First-principles data

Formula	Symmetry	System	Method	IP [eV]
C9H7AgBF4N7	P21/m	(001) surface, ending in 2 F over B, from the bulk band edges	r²SCAN+rVV10	6.30
(10-11)-oriented corundum-type Nb2Mg4O9 surface	-	top layer O (out of 3 O), then Mg (out of Mg2Nb), O (out of 3 O), 2 O (out of 3 O), MgNb (out of Mg2Nb), 2 O (out of 3 O) and Mg2Nb, from the bulk band edges	HSE06	7.75
Rb3H6TeO6Cl3	R-3c	(11-20) surface, ending in Cl over 2 Rb, from the bulk band edges	HSE06	7.06
Cs2S2O6	P63mc	(10-10) surface, ending in Cs (out of CsS2) over O, 2 O, 2 S (out of CsS2) and 2 O, from the bulk band edges	HSE06	6.50
(001)-oriented stannite-type SnCdCu2Te4 surface	-	top layer half a layer of Cu, then 2 Te, from the bulk band edges	HSE06	4.98
(100)-oriented Mg2Ge3O8 surface	C2/m, #12	top layer Mg, then 4 O, from the bulk band edges	r²SCAN	5.74
(001)-oriented Cu4Gd4Rb2S9 surface	C2/m, #12	top layer S, then Gd, from the bulk band edges	HSE06	5.53
barium indium oxide (Ba2In2O5)	C2/c, #15	(10-1) surface, top layer In2O3, then Ba2O2, from the bulk band edges	HSE06	6.20